Task: estimate the r2SCAN+rVV10 result for amorphous Sb₅₅Te₃₅Se₁₀ (remark: a learned potential made the glass).
Answer: mass per unit volume 5.90 g/cm^3

Task: estimate the r2SCAN+rVV10 result for amorphous Sn49In35Ge16 oxide (remark: a learned potential made the glass).
Answer: electronic dielectric constant ε_el 4.22 and static dielectric constant ε_0 14.3

Q: What does r2SCAN+rVV10 give for amorphous PbO-Nb₂O₅-Bi₂O₃ (molar ratio 55.1:23.2:21.7) (remark: a learned potential made the glass)?
A: The mass per unit volume is 6.98 g/cm^3.

Task: estimate the r2SCAN+rVV10 result for amorphous Si50B22Y18Al10 oxide (remark: a learned potential made the glass).
Answer: constant-volume specific heat (harmonic approximation, 100 K) 0.254 J/g·K, constant-volume specific heat (harmonic approximation, 150 K) 0.387 J/g·K, constant-volume specific heat (harmonic approximation, 200 K) 0.497 J/g·K, constant-volume specific heat (harmonic approximation, 250 K) 0.589 J/g·K, constant-volume specific heat (harmonic approximation, 300 K) 0.665 J/g·K and constant-volume specific heat (harmonic approximation, 400 K) 0.780 J/g·K

Task: estimate the r2SCAN with HSE06's shift result for amorphous HfO₂-TiO₂-Nb₂O₅-Al₂O₃ (molar ratio 61.4:25:7.4:6.2) (remark: a learned potential made the glass).
Answer: calculated Tauc-plot optical bandgap 4.335 eV and refractive index (633 nm) 2.133

Task: estimate the r2SCAN+rVV10 result for amorphous N₂₆Si₇₄ (ρ = 2.509 g/cm³) (remark: a learned potential made the glass).
Answer: modulus of elasticity 142.464 GPa, ⟨CN⟩ 3.723, mean bond length ⟨d⟩ 2.113 Å, E_form -0.277 eV per atom and hydrostatic pressure P -1.269 GPa

Q: What does r2SCAN+rVV10 give for amorphous Te₃₉Ge₃₃Se₂₈ (remark: a learned potential made the glass)?
A: The constant-volume specific heat (harmonic approximation, 500 K) is 0.256 J/g·K and the constant-volume specific heat (harmonic approximation, 600 K) is 0.257 J/g·K.

Task: estimate the r2SCAN+rVV10 result for amorphous Sn66W18Ge16 oxide (remark: a learned potential made the glass; this method failed its lab check; its conductivities tend to be low).
Answer: Allen-Feldman thermal conductivity at 600 K 0.688 W m-1 K-1